Simulation summary

* RuMnLaO₆ (space group No. 149): r²SCAN with spin-orbit coupling in second variation orbital moment m_L of the most magnetic atom calculated with r²SCAN -0.017 μ_B